At the a dielectric-dependent hybrid + SOC level, the KTa₀.₅Sb₀.₅O₃/La₀.₅Y₀.₅Al₀.₂₅In₀.₇₅O₃ interface, (001) orientation, at the in-plane lattice constant of KTa₀.₅Sb₀.₅O₃ shows a valence band lineup (KTa₀.₅Sb₀.₅O₃ measured from La₀.₅Y₀.₅Al₀.₂₅In₀.₇₅O₃) of -0.405 eV, a calculated bandgap of KTa₀.₅Sb₀.₅O₃ of 5.050 eV and a calculated bandgap of La₀.₅Y₀.₅Al₀.₂₅In₀.₇₅O₃ of 5.297 eV. At the r2SCAN+rVV10 with HSE06 band edges level, MgCO₃ (10-14)/FeBO₃ (10-14) shows a valence band lineup (MgCO₃ measured from FeBO₃) of -0.69 eV and a conduction band lineup (MgCO₃ measured from FeBO₃) of 2.73 eV. At the r2SCAN meta-GGA level, AlN (10-10) covered by NbAl₃ shows an interface energy per unit area of 2.22 J/m^2. At the r2SCAN+rVV10 level, Cmcm V2B3(010) on Pnnm FeAs2(101) (remark: this method failed a lab check: work of separation) shows an ideal work of separation of 4.11 J/m^2. According to r2SCAN+rVV10 with HSE06 band edges, Cu (001) deposited on ZrO₂ (001) (tetragonal zirconia type) has an n-type SBH of 1.12 eV. Experimentally, Cu on ZrO2 has a Schottky barrier for electrons of 3.25 eV (ALD film on (100) Si, internal photoemission). According to r2SCAN meta-GGA, amorphous Hf0.8Nb0.2O1.8N0.2 on 4H-SiC (remark: a learned potential made the glass) has a density ρ of the insulating film of 7.946 g/cm³ and a high-frequency dielectric constant of the insulator of 4.475. According to a dielectric-dependent hybrid + SOC, the KTaO₃/PbZr₀.₅Hf₀.₅O₃ interface, (001) orientation, at the in-plane lattice constant of SrHfO₃ (remark: this method failed a lab check: barrier for electrons) has a conduction band lineup (PbZr₀.₅Hf₀.₅O₃ measured from KTaO₃) of 0.692 eV. According to r2SCAN meta-GGA, the a-Al₀.₅Ta₀.₅O₁.₄₅N₀.₃₆/InP insulator-semiconductor interface (remark: a learned potential made the glass; this method failed its lab check) has a density ρ of the insulating film of 5.864 g/cm³ and a high-frequency dielectric constant of the insulator of 3.934. According to r2SCAN+rVV10, a SiC (110) (F-43m)/ZnRh₂O₄ (110) stack has an ideal work of separation of 3.37 J/m^2, a shortest interfacial contact distance of 1.66 Å and a dipole potential step across the interface of 0.94 eV. At the r2SCAN+rVV10 with HSE06 band edges level, NdBO₃ (101)/PbSe (100) (remark: 4f levels left out) shows a valence band lineup (NdBO₃ measured from PbSe) of -3.05 eV. At the r2SCAN meta-GGA level, amorphous SiO2/largely crystalline HfO2 with an oxide layer of 75% Mo and 25% Ba (remark: a learned potential made the glass) shows a threshold voltage shift ΔV_th of -0.727 V, a thickness increase of 4.155 Å and an excess energy per cation over the crystalline oxide of -0.827 eV. At the r2SCAN meta-GGA level, substitutional Sb on the Si site at the NiSi(100)/Si(111) interface (1.3×10¹⁴ per cm²) (remark: the contact is strongly strained; the reference site may not be converged; an idealized interface; this method failed its lab check) shows a dopant segregation energy (interface minus Si bulk) of -0.58 eV, a segregation energy from bulk NiSi of -0.86 eV and a dopant energy difference (NiSi interior minus Si interior) of 0.28 eV. According to r2SCAN with HSE06 band edges, AlV on top of a-HfO₂ (remark: a learned potential made the glass; doubtful) has a p-type SBH of 4.265 eV. At the HSE06 with r2SCAN's spin-orbit shift level, monolayer PtSTe stacked on monolayer phosphorene shows a calculated bandgap of phosphorene of 1.554 eV and a calculated bandgap of PtSTe of 1.230 eV. According to r2SCAN with HSE06 band edges, crystalline Zr₃AlC₄ on top of a-HfSiO₄, with 7 interfacial O atoms per nm² (remark: a learned potential made the glass; doubtful) has a p-type SBH of 4.713 eV. At the r2SCAN+rVV10 with HSE06 band edges level, BaZnF₄ (010)/cubic SrZrO₃ (110) shows a valence band lineup (BaZnF₄ measured from SrZrO₃) of -3.32 eV and a conduction band lineup (BaZnF₄ measured from SrZrO₃) of -1.00 eV. According to r2SCAN+rVV10 with HSE06 band edges, ZrAl₃ (001)/Co₃O₄ (100) (remark: this method failed a lab check: a barrier's change between two metals on one substrate) has an n-type SBH of 1.32 eV and a p-type SBH of 1.88 eV. According to HSE06 with r2SCAN's spin-orbit shift, monolayer PbFI stacked on monolayer TiNBr has a calculated bandgap of TiNBr of 1.597 eV and a calculated bandgap of PbFI of 2.774 eV. At the r2SCAN+rVV10 level, Fm-3m CdO(100) on Fd-3m Ca2Ta2O7(100) shows a shortest interfacial contact distance of 2.02 Å and a dipole potential step across the interface of -1.04 eV. According to r2SCAN meta-GGA, largely disordered PtTl on amorphous HfO2 with 2 O/nm² between them (remark: a learned potential made the glass) has a work function Φ of the detached electrode of 4.704 eV and a rigid work of separation of 1.762 J/m^2. According to r2SCAN meta-GGA, GaN (10-10) covered by CoSi has an interface energy per unit area of 1.92 J/m^2. At the r2SCAN+rVV10 with HSE06 band edges level, P-6m2 MoP(10-10) on Aea2 Si2CN4(100) (remark: this method failed a lab check: a barrier's change between two metals on one substrate) shows an n-type SBH of 3.26 eV and a p-type SBH of 2.51 eV. According to r2SCAN+rVV10, GaCuSe₂ (space group I-42d, no. 122) has a calculated spin-orbit-corrected bandgap E_g of 0.55 eV. Experiment gives GaCuSe2 (I-42d) a band gap of 1.67 eV (chalcopyrite, direct). According to r2SCAN+rVV10 with HSE06 band edges, LaOBr (001)/Lu₂O₃ (110) has a valence band lineup (LaOBr measured from Lu₂O₃) of -1.71 eV and a conduction band lineup (LaOBr measured from Lu₂O₃) of -2.40 eV.